{"formula": "Ga2PSb", "sg": "No. 156", "case": "P3m1 order with 50% unlike pairs", "xc": "PBEsol", "energy measured from that of the P3m1 ordering with an unlike-pair fraction of 25% [meV atom⁻¹]": 4.112}
{"formula": "GaAlN2", "sg": "No. 156", "case": "P3m1 order with 12% unlike pairs", "xc": "PET-MAD-S 1.6+D3(BJ) (machine-learned potential)", "energy measured from that of the P3m1 ordering with an unlike-pair fraction of 25% [meV atom⁻¹]": 0.267}